Computed values

Q: What does transition-state theory on rev-vdW-DF2//r²SCAN+rVV10 (no better than guessing on published processes) give for the initial uptake of PH3 with no inhibitor on bare Si(100), with buckled dimers (p(2×2)) versus amorphous Si3N4 with 4.3 NH2 and 4.3 NH per nm² (under 10 Pa of precursor) (remark: this method missed its lab check on sticking probabilities; first steps on ideal surfaces, not a film's selectivity; one patch of a glass that a learned potential made; the limits are for a further step that takes 1 s or no time; the slab has a lower form; this approach missed its lab check on selectivity; uptake on Si3N4 may be too low; uptake on bare Si may be too low)?
A: The decadic logarithm of the rate of uptake on adsorbate-free Si normalised to that on Si$_3$N$_4$ (lower bound, 400 °C) is 7.3, the decadic logarithm of the rate of uptake on adsorbate-free Si normalised to that on Si$_3$N$_4$ (lower bound, 500 °C) is 4.9, the decadic logarithm of the rate of uptake on adsorbate-free Si normalised to that on Si$_3$N$_4$ (lower bound, 600 °C) is 2.9, the upper-bound log10 relative uptake rate on clean, unpassivated Si with respect to Si$_3$N$_4$ at 400 °C is 17.1, the upper-bound log10 relative uptake rate on clean, unpassivated Si with respect to Si$_3$N$_4$ at 500 °C is 16.8 and the upper-bound log10 relative uptake rate on clean, unpassivated Si with respect to Si$_3$N$_4$ at 600 °C is 15.3.